Formula  Symmetry  Case  Functional  Remark  Result
amorphous HfO2 with 6.7 F per nm²  -  Cl atom (bonded to Ti, and to 2 Hf of the surface) of intact adsorbed TiCl4, coverage 0.84 per nm²  r2SCAN+rVV10  one small patch, and a learned potential made the glass; the surface is metastable, as it has a lower form; a bond of the surface opens  bonded Cl–Ti distance 2.48 angstrom; shortest Cl–Hf_surf bond distance 2.62 angstrom; d_max(Cl–Hf_surf) 2.89 angstrom; height h above the top non-H atom of the adsorbate-free slab -1.4 angstrom
unsupported 3-cation-layer Hf₀.₅Zr₀.₅O₂ (101) slab cleaved from the tetragonal P42/nmc phase  -  indices based on a 3.6 × 3.6 × 5.2 Å unit cell, layered Hf/Zr ordering, 4 adsorbed H₂O per face, 45 Å² surface cell  r2SCAN on r2SCAN+rVV10 geometries  the same calculation in r2SCAN+rVV10 missed its lab check; the bare film is only metastable; it may have no barrier to the lower form; only metastable  ΔE_ads per H₂O vs. the bare slab (exothermic if negative) -1.124 eV
C interstitial near the nitrided SiO₂/4H-SiC interface on the polar faces  -  0.4 Å into the 4H-SiC from interface 1, the Si face, (0001), of 4H-SiC against nitrided SiO2, bonded to 4 Si at charge +2, bonded to 4 Si at charge -2, Fermi level at the VBM of 4H-SiC, against graphite  HSE06 hybrid DFT  one site in one model; the defect moves or rebonds away from this site; not checked against measurements  ΔH_f (q = +1) 3.66 eV; ΔH_f (q = 0) 4.99 eV; ΔH_f (q = -1) 7.15 eV; ΔH_f (q = -2) 9.92 eV
SiC  F-43m  O on C's site at the C core of the Lomer edge dislocation, Burgers vector 1/2⟨110⟩, line along ⟨110⟩, glide plane (001), core structure: 5/7 ring, one defect per 12.3 Å of line  HSE06 on r2SCAN geometries  the same calculation in r2SCAN missed its lab check in Si; may be much too strong, as the cell's other dislocations add to the shear; the crystal between the cell's cores is strongly sheared  defect–dislocation binding energy at E_F = E_V + 0.34 eV, positive for attraction 1.22 eV; defect–dislocation binding energy at E_F = E_V + 2.18 eV, positive for attraction 1.80 eV
beta-MoSi₂  -  P at an interstitial site  r2SCAN with HSE06 band edges  an unsure finite-size correction; a lower state may be missing; this method missed its lab check  E(+/−) - E_VBM 0.23 eV; E_CBM - E(+/−) 0.30 eV
cleavage of chlorine from surface-bound AlCl₂F, with AlClF and Cl both staying adsorbed, on NiAl(100) terminated by aluminum  -  -  harmonic transition-state theory on optB88-vdW//rev-vdW-DF2  the same calculation in rev-vdW-DF2 missed its lab check on barriers  log₁₀ of the forward rate constant k_f (s⁻¹) at 200 °C 10.6; log₁₀ of the forward rate constant k_f (s⁻¹) at 300 °C 11.0; log₁₀ of the forward rate constant k_f (s⁻¹) at 400 °C 11.3; base-10 logarithm of the per-site reverse rate constant in s⁻¹ at 300 °C and unit coverages 10.6; log10 of the reactive sticking coefficient at 300 °C 0.0
single interstitial Ag atom in a-HfSiO₄  -  q = +1 e, Fermi level in mid-gap, arithmetic mean over the global-minimum sites of the cells  PBEsol on r2SCAN geometries  not checked against measurements; a learned potential made the glass  incorporation energy with respect to bulk Ag 1.07 eV; E_sol (ref. free Ag atom) -2.01 eV
amorphous phase of In-Ga-Zn-O with 1:4:1 cation stoichiometry  -  Ga atom (bonded to 4 O; 2.35 Å from the defect) at an O vacancy (charge +2; the missing O was bonded to 2 Ga and 1 Zn; nearest metals Zn at 2.0 Å, Ga at 2.4 Å, Ga at 3.0 Å, Zn at 3.5 Å and In at 3.6 Å)  r2SCAN meta-GGA  such values missed their lab check; a learned potential made the glass  ⁷¹Ga C_Q 34.2 MHz; asymmetry parameter of the nuclear quadrupole interaction 0.35
Ga₂O₃ in the amorphous state  -  O atom (neighbours Ga at 1.82 Å (which has 4 O), Ga at 1.83 Å (4 O), Ga at 2.18 Å (5 O); 2.43 Å from the defect) at an O vacancy (charge +2; the missing O was bonded to 3 Ga; nearest metals Ga at 1.9 Å, Ga at 2.1 Å, Ga at 2.4 Å, Ga at 3.5 Å and Ga at 3.5 Å), broadening of 1 eV, energy axis shifted so the ZnO peak matches experiment  r2SCAN with half a core hole  such values missed their lab check; a learned potential made the glass  oxygen K-edge photoabsorption onset (defined by σ reaching 0.25 Mb) 532.26 eV; O K-edge XAS centroid (528–548 eV) 539.18 eV; E_peak (O K-edge XAS, peak 1 of 2) 535.4 eV; energy of the 2nd of 2 maxima in the oxygen K-edge X-ray absorption spectrum 537.5 eV
hydroxylated alpha-phase Al₂O₃ (0001) with 15.3 × 10¹⁴ bridging OH groups per cm²  -  C atom (in a molecule with no bond to the surface; bonded to 2 H and 2 C; one of 2 alike) of intact adsorbed BuNH2, coverage 0.73 × 10¹⁴ cm⁻²  PBEsol ΔSCF on r2SCAN+rVV10 geometries  -  BE(C 1s) relative to E_vac of the surface prior to adsorption (single-line experimental calibration) 289.58 eV
stepped Si(001)-2x1:H surface, SB steps, rebonded edge structure  -  reaction SiH3(g) + H* → SiH4(g) (abstraction by a radical) at a surface Si atom that is rebonded to a step, cell cross-section 4.73 nm² parallel to the surface  r2SCAN+rVV10  -  R(Si-H) in the transition-state geometry, new bond 2.11 angstrom; transition-state interatomic distance of the Si–H bond broken in the reaction 1.56 angstrom; lower bound on the imaginary frequency of the transition state 337 1/cm
Si vacancy near the Al₂O₃/Si(001) interface  -  4.6 Å into the Si from interface 2, the lower (001) face of Si against Al2O3, at a site bonded to 4 Si  HSE06 hybrid DFT  one site in one model; shallow levels aren't counted; a nearby site is lower; a lower state of another sort isn't counted  stable defect charge at E_F − E_V = 0, with E_V that of Si 0.00 e; equilibrium charge state at E_F = E_C in Si -2 e
hydroxylated wurtzite ZnO(0001), with 5.6 bridging OH per nm²  -  reaction O-ZnEt* + O → O-ZnO* + Et (ligand's substitution by a radical; following O-H* + ZnEt2 → O-ZnEt* + C2H6; the grafted Zn is bonded to one O and one OH of the surface), 1.08 nm² cell  HSE06-D3(BJ)//r2SCAN+rVV10  not checked against measurements; charge probably enters the slab's conduction band, so it's sensitive to the k-mesh and method; its electronic state is in doubt; no saddle was found; other bonds change too; the polar slab has an unscreened field; the surface has already gained unpaired spins  energy barrier measured from the adsorbed state -0.03 eV; overall energy barrier including desorption (largest rise from any state to a later one) 0.00 eV
baddeleyite (ZrO₂)  -  Ga on the Zr site, charge +1, spin 1, about C1 symmetry, nucleus: Zr with 7 O at 2.06 to 2.27 Å, 3.72 Å from the atom with the most spin  PBEsol on HSE06 geometries  a lower, rearranged state exists; the isotropic part is numerically unsure by about 3 MHz; the isotropic part lacks core polarization  isotropic ⁹¹Zr HFCC 5.43 MHz
the aqueous cleavage of the Sn-O bond of Sn(OH)-OSnOH (a cluster model of SnO) by acid hydrolysis with H3O⁺  -  3 further explicit waters, etchant at 1 mol/L, hydrolysis  B3LYP-D4/C-PCM  this method missed its lab check; rough, as its top isn't a saddle; the metal has fewer neighbors than in many solids, so may react far more easily than its film; the metal may hold too few waters; ωB97M-V's barriers on metals are below measured ones; forms with a further bridge, which can be much lower, were left out  ΔG(lower → upper point) at T = 25 °C using the barrier-determining pair from ωB97M-V 44.3 kJ mol⁻¹
h-BN  -  C–N defect pair (C_{B}–N_{B}), at the measured lattice, charge 0, spin 1/2, about C1 symmetry, nucleus: B with 3 N at 1.46 to 1.48 Å, 2.5 Å from the atom with the most spin  PBEsol on HSE06 geometries  -  ¹¹B isotropic HFCC 12.9 MHz; dipolar hyperfine coupling T of ¹¹B (A∥ = a_iso + 2T) 3.97 MHz; ¹¹B quadrupolar coupling constant C_Q 2.89 MHz; N↑ − N↓ in the atom's Voronoi cell 0.059 electrons
amorphous In-Zn oxide (In:Zn = 1:1)  -  Zn atom (bonded to 4 O; 3.31 Å from the defect) at an O vacancy (charge 0; the missing O was bonded to 3 In and 1 Zn; nearest metals Zn at 1.6 Å, In at 2.0 Å, In at 2.0 Å, In at 2.9 Å and In at 3.1 Å)  r2SCAN meta-GGA  such values missed their lab check; a learned potential made the glass; the sign means little, as η is near 1  ⁶⁷Zn NQCC (C_Q) -16.3 MHz; asymmetry parameter of the nuclear quadrupole interaction 0.91
aqueous oxidation of the Si-P bond of SiH2(OH)-PH2 (a cluster model of phosphorus-doped silicon) by H2O2  -  3 further explicit waters, etchant at 1 mol/L, a second alternative to the lowest path found, multistep oxidation  PBE0-D3(BJ)/SMD//B3LYP-D4  this method missed its lab check  Gibbs free energy barrier at 25 °C (largest rise from the reactants or any preceding minimum) 99.9 kJ mol⁻¹
the aqueous oxidation of the Si-Ge bond of Si(GeH3)(SiH3)(OH)-GeH3 (a cluster model of SiGe) by H2O2  -  3 further explicit waters, etchant at 1 mol/L, multistep oxidation  ωB97M-V/SMD//B3LYP-D4  this method missed its lab check  electronic energy change on forming the reactant complex from the isolated reactants -37.0 kJ mol⁻¹; electronic energy of the first transition state (Si–O bond formation with hydrogen transfer) with respect to the isolated reactants 19.0 kJ mol⁻¹; ΔE_el(separated reactants → intermediate adduct) 16.9 kJ mol⁻¹; electronic energy of the second transition state relative to the separated reactants (Ge-O forms, Si-Ge breaks, O-O breaks and 4 H transfers) 42.5 kJ/mol; electronic energy of the product complex relative to the isolated reactants -487.6 kJ mol⁻¹
zinc-blende ZnTe  -  Cl on the Te site, lowest-energy configuration for each charge state  DD-r2SCAN  not checked against measurements  min eig(P_ij), elastic dipole tensor, q = +1, E_F − E_VBM = 0 (positive for expansion) -0.3 eV; middle eigenvalue of the elastic dipole tensor, charge state +1, E_F at the valence band maximum (positive for lattice expansion) -0.3 eV; largest elastic dipole eigenvalue at charge +1, Fermi energy at the valence-band maximum (positive if the lattice expands) 2.4 eV
Al(CH₃)ClI on aluminum-terminated D0₂₃-structured ZrAl₃(110)  -  -  rev-vdW-DF2  some starts fell apart, so it may be short-lived  shortest Al–Zr bond length between adsorbate and surface 2.92 angstrom; minimum Al-Al bond length between adsorbate and surface 2.96 angstrom; shortest Cl–Al bond length between adsorbate and surface 2.33 angstrom; shortest I–Al bond length between adsorbate and surface 2.74 angstrom; Al–C bond distance in the adsorbate 1.98 angstrom; C–H bond distance in the adsorbate 1.10 angstrom
dissociation of adsorbed SiH₄ into adsorbed SiH₃ and H on the I-covered, Si-terminated NbSi₂(101̄2) surface (5.2 I nm⁻²)  -  1.53 nm² of surface per periodic cell  optB88-vdW//rev-vdW-DF2  the same calculation in rev-vdW-DF2 missed its lab check on clean surfaces' barriers; the layer rearranges into a higher form than its reference, and a lower one may exist; an adsorbed state may be short-lived; the surface itself rearranges  reverse activation barrier from the separately adsorbed products 0.94 eV
sphalerite (ZnS)  -  S vacancy defect, M_tot = 0 μ_B at q = 0, M_tot = 1 μ_B at q = -1  DD-r2SCAN  -  E(0/−) - E_VBM 3.28 eV; E_CBM - E(0/−) 0.65 eV
isolated Fe adatom on a 1T-ZrS₂ monolayer  -  -  transition-state theory on r2SCAN+rVV10  this method missed its lab check on barriers; may depend on the cell and k-mesh; assumes that the spin changes freely along the path  k_hop per path along the easiest direction (T = 25 °C) 7.8e-08 s⁻¹; k_hop per path along the easiest direction (T = 100 °C) 0.00077 s⁻¹; k_hop per path along the easiest direction (T = 250 °C) 28 s⁻¹; k_hop per path along the easiest direction (T = 400 °C) 9200 s⁻¹